Formula  Space group  Case  Functional  Calculated band-gap energy [eV]
Mg4SnSiO8  P3m1  -  WC  3.02
InGaSSe  P3m1  +1.5% biaxial strain in the (0001) plane, other dimensions held  MS-B86bl  0.71
B2PSb  R3m  -  LDA  0.19
rhombohedral LiScTe₂  R-3m, rhombohedral  -  rSCAN  0.81